First-principles data

formula	symmetry	case	theory	remark	result
bare Ru(0001)	-	band of the C-C stretch of CH bonded to two C and Ru (mixed with the C-C stretch of CH bonded to two C; the lower in wavenumber of 2 such; one mode per cell) at the reacting site before the step C5H5* + H* → CpH (earlier: CpH dissociates at a bond to H), 1.0 nm² cell	r²SCAN+rVV10	-	d_avg of the bonds involved in the stretching mode 1.460 Å; Cartesian harmonic force constant k coupling the two atoms along their bond 22.5 eV/Å²; band composition (share of the assigned motion) 45 %
amorphous In-Zn mixed oxide with a molar In-to-Zn ratio of 2:1	-	In atom (bonded to 5 O; 3.02 Å from the defect) at interstitial H (charge -1; as H on metal; nearest metals Zn at 1.7 Å, In at 2.1 Å, In at 3.0 Å, Zn at 3.3 Å and In at 3.9 Å)	r²SCAN	such values missed their lab check, which had only other elements; a learned potential made the glass; usually not the lowest form at this charge	¹¹⁵In quadrupole coupling C_Q (eQV_zz/h) 272 MHz; EFG asymmetry parameter η 0.73
4H-SiC	P63mc	vanadium (V, which isn't a vacancy) on Si's site next to a vacancy of C, 4H polytype, charge +1, spin 1, on the hexagonal site of C and the hexagonal site of Si, about C3v symmetry, nucleus: Si with 3 C at 1.86 Å, 2.95 Å from the atom with the most spin, mean of 3 alike	r²SCAN on HSE06 geometries	-	net spin within the atom's Voronoi cell 0.056 electrons
vitreous WO3	-	reaction W-O + HCl → W-Cl + H-O of one molecule with one W-O bond, at one 1.7 Å bond picked for a low transition state, with the attacked W bonded to 4 O, and the leaving O to 1 W, in the product	r²SCAN+rVV10	a learned potential made the glass; other bonds change too; its cells are open ones, with large voids; the molecule splits at another bond first; the attacked bond doesn't fully break	d(W–O) between the attacked and leaving atoms 1.84 Å; W(attacked)–Cl(molecule) distance 2.78 Å; internuclear distance r from the transferred H to the Cl of the attacking molecule 4.09 Å; distance of the transferred hydrogen atom from the leaving oxygen atom 0.98 Å
amorphous multicomponent oxide with In, Ga and Zn cations in a mole ratio of 5:1:6	-	O atom (bonded to 1 In, 1 Ga and 1 Zn; 2.84 Å from the defect) at an O vacancy with one H 2.7 Å away (charge -1; as H on metal; the missing O was bonded to 1 In, 1 Ga and 1 Zn; the metals nearest to the vacant site are Ga at 1.6 Å, Zn at 1.7 Å, In at 2.3 Å, Zn at 3.2 Å and Zn at 3.7 Å)	LAK on r²SCAN geometries	such values missed their lab check; a learned potential made the glass; it may ionize in a larger cell; metals trap two of the electrons, and in HSE06 such forms are almost never as stable as charge +1	¹⁷O quadrupole coupling constant (C_Q) -3.53 MHz
AlTi2N	P6_3/mmc	vacancy-assisted Mn migration, on the Al sublattice, in a pair with one Al vacancy	r²SCAN	-	Bader charge on Mn in the most stable configuration -0.79 e; magnetic moment of Mn in the lowest-energy state 3.72 Bohr magnetons; ΔV_rel (ground state) 0.8 Å^3; shortest Mn–Ti interatomic distance in the most stable configuration 2.84 Å; shortest Mn–Al interatomic distance in the most stable configuration 2.92 Å
individual Pb adatom on the (2×1) reconstruction of Si(100) with all dimer atoms singly Cl-terminated	-	-	transition-state theory on rev-vdW-DF2 with r²SCAN+rVV10's prefactor	the same calculation in r2SCAN+rVV10 missed its lab check on barriers; the adatom is metastable, as it's lower once it enters or rearranges the surface	single-path hopping rate in the most favorable direction at 25 °C 0.0038 s⁻¹; single-path hopping rate in the most favorable direction at 100 °C 3.0 s⁻¹; single-path hopping rate in the most favorable direction at 250 °C 6000 s⁻¹; single-path hopping rate in the most favorable direction at 400 °C 400000 s⁻¹
amorphous In-Zn mixed oxide with a molar In-to-Zn ratio of 1:1	-	interstitial H (charge 0; as H on metal; nearest metals Zn at 1.7 Å, Zn at 1.9 Å, Zn at 2.5 Å, Zn at 3.1 Å and Zn at 3.1 Å)	HSE06	not checked against measurements; a learned potential made the glass; the structure isn't a minimum in HSE06	energy of this form relative to the mean of the charge states either side, positive when it is never stable, counting only the hydride at -1 2.39 eV
otherwise clean GaN(10-10)	-	reaction N2H4(g) + CH3* → N2H3* + CH4(g) (exchange with a surface group; the molecule's H atom bonds to the surface group's C atom, and the rest of the molecule stays on the surface) at a surface Ga atom, a neighbouring N bears H, 1.32 nm² cell	HSE06-D3(BJ)//r²SCAN+rVV10	not checked against measurements	adsorption energy prior to reaction, negative for binding -2.11 eV; net reaction energy including product desorption, from separated reactants to separated products -0.56 eV; E_rxn with the gaseous product still adsorbed, relative to the separated reactants -0.86 eV; product desorption energy 0.30 eV
monoclinic HfO2	P2_1/c	In at the Hf position adjacent to an O monovacancy, charge -3, on the O site with 3 Hf at 2.04 to 2.14 Å, atom: O with 2 Hf at 2.02 to 2.08 Å and 1 In at 2.14 Å, 2.1 Å from the defect	r²SCAN	the vacancy's electrons may be shared out unevenly	net Bader charge on O in the ground state -1.28 e; defect-induced change in the Bader charge on oxygen 0.01 e
one C atom on free-standing monolayer 1H-WSe2 with a double Se vacancy spanning both faces at minimum separation	-	transition-state structure for through-plane transport	HSE06-D3(BJ) on r²SCAN+rVV10 geometries	bonds of the sheet break open	computed E_g at Γ (79-atom periodic sheet) 1.56 eV
isolated Co adatom at the B-type step (triangular microfacet) on Ni(111)	-	-	transition-state theory on RPBE	the same calculation in r2SCAN+rVV10 missed its lab check on barriers; the adatom is metastable, as it's lower once it enters or rearranges the surface; the prefactor is assumed, and may be tenfold off; only a scale, as the barrier is under 3 kT	interlayer mass-transport rate per path, exchange mechanism, downward, at 400 °C 1.3e+11 s⁻¹
CH4 adsorbed on InP(100)-(2×2), ending in P dimers with one H each	-	not dissociated, surface concentration 0.72E14 cm-2	HSE06-D3//r²SCAN+rVV10	not checked against measurements	adsorbate binding energy E_b (more negative = stronger binding) -0.24 eV
GaAs	-	Sn at the Ga position adjacent to interstitial H, charge +1, spin 1/2, about C3v symmetry, nucleus: Ga with 4 As at 2.45 to 2.47 Å, 4.09 Å from the atom with the most spin, mean of 3 alike	PBEsol on HSE06 geometries	this charge is never the stable one	net spin within the atom's Voronoi cell 0.019 electrons
one Ag adatom on strained Al(111) (ε_xx = ε_yy = +1.5%)	-	-	PBEsol	not checked against measurements	lowest hopping diffusion barrier 0.061 eV; exchange diffusion barrier with a surface atom 0.570 eV
Ga vacancy point defect near the junction of GaN(0001) and Al0.5Ga0.5N lattice-coherent with it in the plane	-	6.2 Å into the GaN from interface 1 (Ga-face (0001) GaN against Al0.5Ga0.5N), site bonded to 4 N	HSE06	one site in one model	M_tot (spin) for charge state 0 3 Bohr magnetons; d_min(N–N) across the vacancy, q = 0 3.43 Å; maximum on-site spin moment from Hirshfeld partitioning, on N, charge state 0 0.71 Bohr magnetons
the gas-phase protolysis HfI4 + CH3SH → Hf(CH3S)I3 + HI	-	-	transition-state theory with Eckart tunneling on ωB97M-V//ωB97X-D3(BJ)	this method missed its lab check on rates	log10 P_rxn (per collision, T = 100 °C, high-pressure limit) -13.8; log10 P_rxn (per collision, T = 200 °C, high-pressure limit) -11.8; log10 P_rxn (per collision, T = 300 °C, high-pressure limit) -10.5; log10 P_rxn (per collision, T = 400 °C, high-pressure limit) -9.6
ZnGaInO4	P2/m	N at the O position adjacent to a Zn monovacancy, cation-ordered structure, O site coordinated by 2 Ga + 2 Zn (mean distance 1.99 Å), total magnetic moment 2 μB for q = +1 and 1 μB for q = 0	HISS + one-dimensional multiphonon theory with HSE06 coupling	one charge is never the lowest (negative U); other routes probably dominate; such values missed their lab check badly, and real capture can be far faster	σ_n (direct multiphonon, 300 K, q = +1) 1.6e-16 cm²
dried amorphous SiO2 surface exposing strained silicon atoms and bearing 1.4 free OH groups per square nanometer	-	band of the bend of OH bonded to Si (one mode per cell) at the reacting site before the step O-H* + SiMe3(NMe2) → O-SiMe3* + HNMe2, 1.5 nm² surface cell	PBEsol	not checked against measurements; one small patch, and a learned potential made the glass	out-of-plane IR intensity per cell 54 km/mol
Mo at the Σ5 (310)[001] symmetric tilt grain boundary in bcc W	-	most stable site, one solute atom per 0.79 nm²	r²SCAN	-	nearest W neighbor distance of the Mo solute 2.55 Å; Bader charge of the molybdenum solute 0.15 e; Voronoi polyhedral volume of the Mo solute atom 16.9 Å^3
Al3Pt2	P-3m1	unsupported 3.11-nm-thick nanosheet with (0001) faces, made, 30 atomic layers thick, Al surface and Pt subsurface layers 0.97 Å apart on each side before relaxation, [11-20] transport at 300 K, resolved by projection onto atom-centered spheres	r²SCAN	-	ballistic conductance projected onto layer 7 from the top (Pt), normalised to the total 6.8 %; ballistic conductance projected onto layer 8 from the top (Al), normalised to the total 1.2 %; ballistic conductance projected onto layer 9 from the top (Pt), normalised to the total 6.9 %; ballistic conductance projected onto layer 10 from the top (Al), normalised to the total 1.1 %; ballistic conductance projected onto layer 11 from the top (Al), normalised to the total 1.0 %; ballistic conductance projected onto layer 12 from the top (Pt), normalised to the total 6.8 %
amorphous multicomponent oxide with In, Ga and Zn cations in a mole ratio of 3:1:2	-	In atom (bonded to 6 O; 3.28 Å from the defect) at an O vacancy with one H 2.3 Å away (charge -1; as H on metal; the missing O was bonded to 3 In and 1 Ga; the metals nearest to the vacant site are Ga at 1.8 Å, In at 2.1 Å, In at 2.3 Å, In at 2.7 Å and Zn at 3.0 Å)	LAK on r²SCAN geometries	such values missed their lab check, which had only other elements; a learned potential made the glass; the structure isn't a minimum in HSE06; it may ionize in a larger cell; metals trap two of the electrons, and in HSE06 such forms are almost never as stable as charge +1	¹¹⁵In quadrupole coupling C_Q (eQV_zz/h) -257 MHz
wurtzite AlN	P63mc	O on N's site next to Sc on Al's site, in its lowest form at each charge	DD-r²SCAN	not checked against measurements	algebraically smallest eigenvalue of P_ij, the elastic dipole tensor, in the 0 charge state (positive if the crystal expands) 7.9 eV; middle principal value of the elastic dipole tensor P_ij at q = 0 (positive = expands the crystal) 10.8 eV; elastic dipole tensor, max. principal value (q = 0, > 0 for expansion) 12.6 eV
H3PO4-induced splitting of the Si–N bond in a water-solvated silicon nitride cluster (Si(OH)3-NH2)	-	with 6 extra explicit water molecules and 1 M etchant, via an associative route	LC-ωPBE-D3(BJ)/SMD//B3LYP-D4	this method missed its lab check; the change with temperature is unreliable; ωB97M-V's Si-N barriers are far below those from measured etch rates	lg(k/s⁻¹) per bond from Eyring theory at 80 °C and c(etchant) = 1 mol/L 7.9; lg(k/s⁻¹) per bond from Eyring theory at 160 °C and c(etchant) = 1 mol/L 8.7